DFT results

crystal; symmetry; case; theory; remark; result
amorphous In-Ga-Zn-O (In:Ga:Zn = 1:3:2); -; "O atom (neighbours Ga at 1.90 Å (which has 5 O), Ga at 1.94 Å (4 O), Zn at 2.18 Å (4 O), In at 2.25 Å (5 O); 1.91 Å from the defect) at an O vacancy (charge +2; the missing O was bonded to 3 Ga; nearest metals Ga at 1.9 Å, Ga at 1.9 Å, Ga at 2.4 Å, Zn at 2.7 Å and Zn at 3.1 Å)"; HSE06 ΔSCF on r²SCAN geometries; "not checked against measurements; a learned potential made the glass; without the cell's charged background, about 0.2 eV higher per unit of positive charge"; O 1s core-level binding energy shift relative to the O average in the defect-free film 0.81 eV
diamond cubic Si; Fd-3m; Cu on Si's site, charge 0, spin 1/2, about Cs symmetry, nucleus: Si with 4 Si at 2.35 to 2.36 Å, 3.86 Å from the atom with the most spin, mean of 2 alike; PBEsol on HSE06 geometries; "not the lowest state that a search found; not HSE06's ground state; a mean over unlike nuclei or directions; may be spin-contaminated; sensitive to the k-mesh; the isotropic part lacks core polarization"; "²⁹Si a_iso -12.3 MHz; ²⁹Si dipolar hyperfine coupling T (A∥ = a_iso + 2T) -3.67 MHz"
organosilicate glass (SiCOH) with one methyl group to each Si (modelled as Si22C22O33H66); -; one Xe atom, at one cell's lowest site, centred 2.68 Å from the nearest atom of the undisturbed glass, closest contact Xe to H 3.07 Å, at rest; r²SCAN+rVV10; the glass is a bond-switching model; "net atomic charge on Xe (Bader) 0.03 e; displacement of the most displaced atom of the amorphous host 0.65 Å; deformation energy of the glass 0.04 eV"
freestanding ZrO2 membrane with (010) faces and 6 cation layers, derived from the monoclinic P21/c polymorph; -; 1 HF adsorbed on each surface per 27 Å² cell; r²SCAN+rVV10; not checked against measurements; "ECoN in cation layer 1 from the surface (mean of both sides) 6.1; ECoN in cation layer 2 from the surface (mean of both sides) 6.7; ECoN in cation layer 3 from the surface (mean of both sides) 6.7"
gas-phase reaction ZnBr2 → ZnBr + Br; -; -; r²SCAN+rVV10//PBE0-D3(BJ); -; reaction enthalpy at 298 K 372.9 kJ/mol
SiCl2N(CH3)2 on Co/Si-terminated CoSi2(110); -; -; rev-vdW-DF2; this method missed its lab check; formation energy relative to CH4(g), NH3(g), SiH4(g), HCl(g) and H2(g) -1.70 eV
the (32-52) twin boundary in hcp Ru; -; -; RPBE; the same calculation in r2SCAN missed its lab check; γ_GB 1.861 J/m²
freestanding (001)-oriented nonpolar Pbcn Hf0.5Zr0.5O2 thin film with a thickness of 8 cation layers; -; indexed with a = 5.0 Å, b = 5.7 Å, c = 5.2 Å, alternating Hf/Zr layers, no adsorbates; r²SCAN+rVV10; not checked against measurements; "specific surface energy (mean of both faces) 1.94 J/m²; relative energy with the bulk monoclinic (P21/c) phase set to zero 558.0 meV per cation; E_rel of the parent crystal (reference: bulk monoclinic P21/c) 131.8 meV per cation; abs. face-to-face vacuum-level offset 0.00 eV"
aqueous ligand substitution [Sb(OH)3] + C6H8O7 → [Sb(C6H6O7)(OH)(H2O)] + H2O; -; ligand, in any protonation state: citrate; r²SCAN-D4/SMD//B3LYP-D4 with 12 explicit outer waters; not checked against measurements, and ωB97M-V/SMD's mean absolute error on binding constants is 1.8 log units; base-10 logarithm of the equilibrium constant at 25 °C 4.1
bare (100) face of TiN; -; "reaction Ru(tmm)(CO)3 → Ru(tmm)(CO)2* + CO* (Ru(tmm)(CO)3 = tricarbonyl(trimethylenemethane)ruthenium) at a full inhibitor layer of butanal (bound by butanal → C4H7O* + ½ H2; 5.6 per nm²), 10 Pa gas pressure, 1.78 nm² cell"; transition-state theory on rev-vdW-DF2//r²SCAN+rVV10; "not checked against measurements; a higher saddle may lie on the way; from a constrained structure, not a true saddle; its electronic state is in doubt; the inhibitors move aside, over an unknown barrier; with estimated vibrations"; "Arrhenius activation energy for reaction from the adsorbed state (250 °C) 2.58 eV; log10(k/s⁻¹) from the adsorbed state at 250 °C -13.6; log₁₀ of the forward reaction rate per surface site (s⁻¹) at 250 °C, back reaction ignored -24.3"
amorphous InGaZnO4; -; "O atom (neighbours Ga at 1.84 Å (which has 4 O), Ga at 1.86 Å (5 O), In at 2.16 Å (5 O); 2.59 Å from the defect) at interstitial H (charge -1; as H on metal; nearest metals Zn at 1.7 Å, In at 1.9 Å, Zn at 2.7 Å, In at 2.9 Å and Ga at 3.3 Å)"; HSE06 on r²SCAN geometries; "such values missed their lab check; a learned potential made the glass; usually not the lowest form at this charge; includes a lasting rearrangement of the glass"; "¹⁷O QCC (C_Q) 4.73 MHz; EFG asymmetry parameter η 0.31"
Sr-doped wurtzite ZnO with Sr on 4.17% of cation sites; -; no applied stress, one SQS realization with cell contents Zn46Sr2O48, uniformly poled (one domain); HSE06 hybrid DFT; not checked against measurements; "elastic tensor component C11 202 GPa; elastic tensor component C12 116 GPa; elastic tensor component C13 102 GPa; elastic tensor component C33 203 GPa; elastic tensor component C44 41 GPa"
first transition state (TS1) for breaking the Si-N bond of the Si3N4 model cluster Si(OH)3-NHSi(OH)3 with HF2⁻(aq); -; "3 further explicit waters, etchant at 1 mol/L, associative path; at this point: Si-F forms"; B3LYP-D4/C-PCM; -; "Si–N_LG distance (LG: leaving group) 1.837 Å; abs(ν_imag) 191 cm-1; internuclear distance of the nascent Si–F bond 2.251 Å; attack angle relative to the bond to the leaving group 78 degrees"
(101) surface of α-cristobalite SiO2 with a single-silanol density of 4.9 nm⁻²; -; "F atom (bonded to Ti; accepting an H bond from O; one of 4 alike) of intact adsorbed TiF4, θ = 0.61 nm⁻²"; r²SCAN ΔSCF on r²SCAN+rVV10 geometries; not checked against measurements; "F 1s XPS chemical shift referenced to the F atom bonded to Ti in the free TiF4 molecule -1.89 eV; F 1s binding-energy shift excluding final-state relaxation, relative to F bound to Ti in gaseous TiF4 -0.93 eV; F 1s final-state shift (screening part only) vs. Ti-bonded F in TiF4(g) -0.96 eV"
a-Al2O3 slab with 7.2 surface OH per nm²; -; "reaction O-H* + MoCl5 → O-MoCl4* + HCl at a full inhibitor layer of butyltrihydroxysilane (bound by Si(nBu)(OH)3 + OH* → SiC4H11O3* + H2O; 3.6 per nm²), less one molecule per cell,, 1.11 nm² supercell"; optB88-vdW//r²SCAN+rVV10; "not checked against measurements; a product has no bond to the surface, and might desorb; one patch of a glass that a learned potential made; the reference layer relaxed to a lower form; the slab has a lower form"; ΔE_r for forming the adsorbed products from the non-interacting reactants -1.68 eV
bare Cu(100) substrate; -; ordered monolayer of the thiol C4H10S (R-SH → RS* + ½ H2, R = butyl), 4.51 molecules per square nanometre, with 2 in the computational cell; r²SCAN+rVV10 on rev-vdW-DF2 geometries; "not checked against measurements; without the metal adatoms that real thiolates bind"; grafting energy per molecule from the vapour onto the ungrafted surface (favourable when negative) -1.96 eV
a (110) superlattice of rutile TiO2 and GeO2; -; 2 and 1 cation planes in turn, stress-free, space group Cmmm, the ideal rutile cell's axes a ≤ b; PBEsol on r²SCAN+rVV10 geometries; this method missed its lab check; "electronic dielectric constant along a 6.23; high-frequency dielectric constant along b 6.23; ε^∞_cc 7.49"
t-phase HfO2 (P42/nmc) with 9.38% Mg (cation-site basis) and 4.69% compensating O vacancies (O-site basis); -; σ = 0, single SQS configuration, Hf29Mg3O61; r2SCAN meta-GGA; "not checked against measurements; the tetragonal cell is distorted, and is tetragonal only on average; nearer to cubic than to tetragonal"; "shortest cell edge in the pseudocubic setting 5.079 Å; pseudocubic lattice parameter b_pc, with a_pc ≤ b_pc ≤ c_pc 5.083 Å; longest edge of the pseudocubic cell 5.101 Å"
gas-phase reaction MoCl5(NHtBu) → MoCl5 + NHtBu; -; -; a collision-limit estimate on ωB97M-V//PBE0-D3(BJ); "not checked against measurements; unsure, as CCSD(T) disagrees"; "log10(k∞,max/s⁻¹) at 200 °C 7.5; log10(k∞,max/s⁻¹) at 300 °C 9.7; log10(k∞,max/s⁻¹) at 400 °C 11.3"
a shorted capacitor of polar (Pca21) Hf0.5Zr0.5O2 (111) between Ru(0001) electrodes; -; 6 cation planes thick, ordered alloy, hcp Ru strained to fit the film, abrupt single-domain model, polarization counted from cubic fluorite, with Al in place of all the outermost cations and 1/2 O removed for each outermost cation at its top interface, polarized away from the top interface; PBEsol on r²SCAN+rVV10 geometries; not checked against measurements; top-interface n-type SBH change from its stoichiometric value 0.11 eV
GaN; -; Ga-on-N antisite, charge +2, spin 1, about C3v symmetry, nucleus: N with 4 Ga at 1.92 to 1.95 Å, 6.41 Å from the atom with the most spin, mean of 6 alike; DD-PBE0 on HSE06 geometries; the sign means little, as η is near 1; ¹⁴N nuclear quadrupole coupling constant -0.16 MHz
Li adatom on freestanding monolayer 1T-SnS2; -; -; rev-vdW-DF2; -; favored charge state with the Fermi energy at the gap centre 1 e
ferroelectric orthorhombic (Pca2_1) HfO2 with 3.12% uncompensated oxygen vacancies (per O site); -; (111) film at -2% biaxial strain, Hf32O62 cell, uniform polarization reversal with oxygen crossing the cation planes, through Pbcm; DFT (PBEsol); "the same calculation in r2SCAN+rVV10 missed its lab check; real films switch at far lower fields"; "forward-switching intrinsic E_c, from the steepest gradient of the energy–polarization path 15.4 MV/cm; theoretical intrinsic coercivity from the steepest slope of the polarization-reversal path, backward 15.4 MV/cm"
amorphous In-Ga-Zn oxide (In:Ga:Zn = 2:1:2); -; "Zn atom (bonded to 5 O; 3.02 Å from the defect) at interstitial H (charge -1; as a hydroxyl; nearest metals Zn at 2.4 Å, Ga at 2.5 Å, Ga at 2.6 Å, In at 2.8 Å and Ga at 2.8 Å)"; r2SCAN meta-GGA; "not checked against measurements; a learned potential made the glass; the structure isn't a minimum in HSE06; it may ionize in a larger cell; metals trap two of the electrons, and in HSE06 such forms are almost never as stable as charge +1; includes a lasting rearrangement of the glass; without the cell's charged background, about 0.2 eV higher per unit of positive charge; with the core hole its sign may differ"; "initial-state contribution to the Zn 1s binding energy shift from the average over Zn atoms in the defect-free film 0.18 eV; initial-state Zn 1s core-level binding energy shift relative to the same atom in the defect-free structure 0.07 eV"